Computed values

1. ScZnAlO4 (space group R3m), -1.5% biaxial strain in the (0001) plane: PET-OMat-S (machine-learned potential) volume 10.9 Å³/atom
2. CuAu-ordered GaAlAs2 (space group P-4m2): PBEsol+D3(BJ) total-energy difference E − E_Pmc21 -7.88 meV atom⁻¹
3. AlN6Sc5 (space group R3), in the unit cell of Ga5AlN6: WC theoretical minimum direct band gap 3.214 eV
4. WCu5 (space group R-3c): MACE-MPA-0 (machine-learned potential) (remark: without LO-TO splitting) highest phonon wavenumber at q = 0 (without LO–TO splitting) 222 cm⁻¹
5. NaAg7O4 (space group R-3m): MACE-MPA-0 (machine-learned potential) arithmetic mean of the Voigt and Reuss shear moduli 3.25 GPa, isotropic Young's modulus in the Voigt–Reuss–Hill (VRH) scheme 9.56 GPa, elastic modulus C11 53.67 GPa, elastic modulus C12 48.88 GPa, elastic modulus C13 52.48 GPa, elastic modulus C33 67.54 GPa
6. MoNbSe8W2 (space group P3m1), -1.2% (0001) biaxial strain: PBE+D3(BJ) lattice strain perpendicular to the (0001) planes 0.460 %
7. NbSi4TaTi2 (space group Pmmm), -1.6% (010) biaxial strain: WC (remark: doubtful: the k-mesh, or the interpolation on it, may be too coarse) density of electronic states g(E) within roughly 0.2 eV on either side of the Fermi level 0.529 states/eV per atom
8. SSn, sheet, both in-plane lattice constants changed by +1.5%: PBEsol electron band mass 0.17 m_0
9. Fe4LaSc (space group F-43m): revPBE (remark: doubtful: it includes the strain energy of another functional's geometry) E_f 0.02 eV per atom
10. In2N5Sc3 (space group I4/mmm), +0.5% (001) biaxial strain: PBE frequency of the lowest Γ-point optical mode (negative values denote imaginary frequencies) 101.1 cm⁻¹
11. GaSTeTl (space group Fmmm): r2SCAN density of electronic states g(E) within roughly 0.2 eV on either side of the Fermi level 0.201 states/eV per atom
12. O4SiSn (space group I-4): PBEsol (remark: doubtful) harmonic mean of the directional hole effective masses 4.486 m_0
13. Pb6SnS7 (space group R-3), -3% uniaxial strain along [11-20]: PW91 theoretical band gap E_g 0.00 eV
14. Ba4Sb3 (space group I-43d): SevenNet-0 (machine-learned potential) volume 42.4 Å³/atom
15. Be4TiV (space group F-43m): PBEsol length of lattice vector a 6.275 Å, volumetric mass density 3.626 g/cm³, average nearest-neighbor distance 2.338 Å, shortest V–neighbor distance in the first coordination shell 2.600 Å, maximum first-shell V–neighbour separation r_max 2.717 Å
16. MoReTe4 (space group P-6m2), at 6 GPa: SCAN theoretical band gap E_g 0.00 eV